Q: What does PBE0-D3(BJ)/SMD//B3LYP-D4 give for the Si–N bond-breaking reaction of Si(NH₂)(OH)₂-NHSiH₃ (a cluster representing silicon nitride) with HF and H₃PO₄ in water (3 extra explicit H2O, [preassociated etchant] = 1 M, associative mechanism) (remark: this method missed its lab check; no saddle was found, so a constrained structure stands in for it)?
A: The free energy of the sixth transition state (Si-N bond breaking) relative to the isolated reactants at 25 °C is -34.6 kJ mol⁻¹.